Computed values

At the MS2 level, the (11-20) facet of 2H-Si₀.₅Ge₀.₅ (7.9 Å thick hydrogen-passivated film) (remark: doubtful: it includes the strain energy of another functional's geometry) shows a γ (relative to bulk and molecular H₂) of 0.141 J/m^2.

At the LDA level, the (110) facet of Si (space group C2/m, No. 12) (6.5 Å thick hydrogen-passivated film) (remark: doubtful: it includes the strain energy of another functional's geometry) shows a γ (relative to bulk and molecular H₂) of -0.107 J/m^2.

At the PBEsol level, the (10-10) surface of 2H-SiC (space group P63mc) (5.3 Å film, hydrogen-capped) (remark: doubtful: it includes the strain energy of another functional's geometry) shows a γ (relative to bulk and molecular H₂) of 0.000 J/m^2.

According to SevenNet-l3i5 (machine-learned potential), the (111) facet of Ge (6.7 Å thick hydrogen-passivated film) has a γ (relative to bulk and molecular H₂) of 0.347 J/m^2.